Calculated properties

r²SCAN predicts that a (1 1 1) slab of fcc cobalt metal (4.0 Å thick film) has a surface energy of 2.32 J/m². As measured, Co (Fm-3m) has a mean surface energy of 2.282 J/m² (high temperature, near melting point).